Crystal & Space group & System & Functional & ρ(300 K) [μΩ-cm] \\
\hline
TaTiW2 & Imm2 & - & DFT (PBEsol) & 13.6 \\
SrMgZnGa2 & I-4m2 & - & DFT (PBEsol) & 13.5 \\
MgLuPdAg & F-43m & - & DFT (PBEsol) & 13.8 \\
Ti2HfSb & P4/mmm & with the lattice vectors of Ti2NbSb & DFT (PBEsol) & 46.5 \\
VNi2 & Immm & with the lattice vectors of MoNi2 & DFT (r2SCAN) & 23.2 \\
Sc2RhZn3 & R-3m & - & DFT (PBEsol) & 48.3 \\
Hf2CSe & P6_3/mmc & - & DFT (PBEsol) & 12.9 \\
AgCuAl4 & P3m1 & - & DFT (PBEsol) & 5.3 \\
ZrRu3C & Pm-3m & - & DFT (PBEsol) & 10.2 \\
CaHfPt2Al & I-4m2 & - & DFT (r2SCAN) & 39.3 \\
CaAgIn & I4/mmm & - & DFT (r2SCAN) & 16.0 \\
Zr4V2C3 & P31m & with the lattice vectors of Nb4V2C3 & DFT (r2SCAN) & 77.7 \\
PdAl3 & P2_1/m & - & DFT (PBEsol) & 12.1 \\
Nb5Ge & Cmmm & - & DFT (r2SCAN) & 46.7 \\
Al2In & Pmmn & - & DFT (PBEsol) & 7.8 \\
HfNi2Si2 & I4/mmm & +2% uniaxial strain along [001] & DFT (PBEsol) & 12.1 \\